Calculated properties

With LDA, we obtain for tetragonal (P42/nmc) HfO2:Er with Er at a cation-site fraction of 6.25% and compensating V_O at an O-site fraction of 1.56% (stress-free, one quasi-random Hf30Er2O63 cell) (remark: not checked against measurements) a smallest of the three pseudocubic lattice parameters of 5.018 Å, a second-longest pseudocubic lattice parameter of 5.027 Å and a longest cell edge in the pseudocubic setting of 5.082 Å.
With binary-encounter-Bethe (BEB) theory on Hartree-Fock orbitals with an ωB97M-V threshold, we obtain for gaseous LaCl2(SH) (name: dichloro(sulfanyl)lanthanum) (remark: not checked against measurements; Hartree-Fock's electronic state may differ from DFT's) an electron-impact ionisation rate coefficient for Maxwellian electrons at kT = 2 eV of 4.5e-16 m³/s, an electron-impact ionisation rate coefficient for Maxwellian electrons at kT = 3 eV of 3.8e-15 m³/s, an electron-impact ionisation rate coefficient for Maxwellian electrons at kT = 5 eV of 2.4e-14 m³/s and an electron-impact ionisation rate coefficient for Maxwellian electrons at kT = 10 eV of 1.2e-13 m³/s.
Calculations on the Au-C pair (Au_Si–C_Si) in diamond cubic Si (net spin 1 μB at charge 0 and 2 μB at charge -1) with HISS (remark: the spin is unsure) yield a ΔQ (0/-1) of 1.61 amu^½ Å and a largest single-atom relaxation between charge states 0 and -1 of 0.10 Å.
Calculations on the reaction [C4H12NSi]H* + MoO2Cl2 → [C4H12NSi]MoO2Cl* + HCl at a full inhibitor layer of bis(dimethylamino)dimethylsilane (bound by SiMe2(NMe2)2 + 2 H* → SiC4H13N* + C2H7N; 2.0 per nm²) on amorphous WO3 surface bearing 4.1 OH groups per square nanometer, a model of the native oxide on W metal (1.46 nm² cell) with ωB97M-V//r²SCAN+rVV10 (remark: not checked against measurements; a product has no bond to the surface, and might desorb; one patch of a glass that a learned potential made; other bonds change too; the reference layer relaxed to a lower form) yield a ΔE, separated reactants → adsorbed products of -0.47 eV and a reaction energy between isolated reactants and isolated products of -0.10 eV.
With LDA on rescaled PBEsol geometries, we obtain for the A-type step on the (111) surface of NiSi2 (fluorite structure, unreconstructed, terrace ending in a whole Si-Ni-Si layer, one layer high, from the vicinal (113) surface with terraces 5.5 Å wide, second lowest-energy edge termination in PBEsol at midway chemical potentials, whose least coordinated atom is Si with 5 neighbours, with 1 more Si atom per period than the crystal and its terraces would have) (remark: such dipoles came out smaller than the few measured ones) a step dipole per period along the edge (positive values lower the work function) of -0.113 D.
With ωB97M-V//ωB97X-D3(BJ), we obtain for the gas-phase abstraction Al(CH3CH(CH3)O)(CH3)2 + OH → Al(CH3CH(CH3)O)(CH2)(CH3) + H2O a transmission coefficient κ (Eckart tunneling, highest TS, 100 °C) of 1, a transmission coefficient κ (Eckart tunneling, highest TS, 200 °C) of 1, a transmission coefficient κ (Eckart tunneling, highest TS, 300 °C) of 1 and a transmission coefficient κ (Eckart tunneling, highest TS, 400 °C) of 1.
Calculations on the band of the rock of CH2 bonded to C and N (mixed with the rock of CH3 bonded to C; rock of CH3 bonded to N; the higher in wavenumber of 2 such; one mode per cell) at the reacting site after the step N-H* + Hf(NEtMe)4 → N-Hf(NEtMe)3* + HNEtMe on α-cristobalite SiO2(101) with 4.9 NH2 per nm² (1.6 nm² cell) with r²SCAN+rVV10 (remark: not checked against measurements; one of several forms of this termination; the product may have lower forms) yield an integrated IR absorption intensity per cell, polarised along the surface normal of 0.9 km/mol.
With HSE06 ΔSCF on r²SCAN geometries, we obtain for a Si substitutional on Al in corundum (Al2O3) (charge +1, atom: O with 1 Si at 1.76 Å and 3 Al at 1.90 to 2.10 Å, 1.8 Å from the defect) (remark: such values missed their lab check) an O 1s core-level shift relative to the perfect crystal of 0.83 eV.